Computed values

crystal; case; theory; remark; largest outward offset of the film's O from its terminal cation layer [Å]
ferroelectric orthorhombic (Pca2_1) Hf0.5Zr0.5O2(001) sandwiched between short-circuited Si-terminated CoSi2(001) electrodes; 8 cation planes thick, ordered alloy, fluorite-type CoSi2 strained to fit the film, abrupt single-domain model, polarization counted from cubic fluorite, with 1/2 O removed and 1/2 F added for each outermost cation at its top interface, polarized toward the top interface, at the interface that the polarization points toward; r²SCAN+rVV10; "not checked against measurements; the electrode is strained by up to 5.1%"; 0.60
a shorted capacitor of polar (Pca21) Hf0.5Zr0.5O2 (001) between O-ended IrO2(100) electrodes; 8 cation planes thick, ordered alloy, rutile IrO2 strained to fit the film, abrupt single-domain model, polarization counted from cubic fluorite, with 1/2 O removed and 1/2 F added for each outermost cation at its top interface, polarized away from the top interface, at the interface that the polarization points away from; r²SCAN+rVV10; "not checked against measurements; the film reconstructed here"; 1.22